Crystal  System  Theory  Remark  Reaction energy ΔE for V_O (charge 0) + ½N2 → filled site (charge -1) with EF at the conduction band minimum (negative if favourable) [eV]  Reaction energy ΔE for V_O (charge +2) + ½N2 → filled site (charge -1) with EF at the conduction band minimum (negative if favourable) [eV]
N on O's site in amorphous InGaZnO4  at an O site originally bonded to In at 2.05 Å, In at 2.06 Å, In at 2.12 Å  HISS  a learned potential made the glass; not checked against measurements, and a related check on crystals missed; one site in one model  0.06  -0.19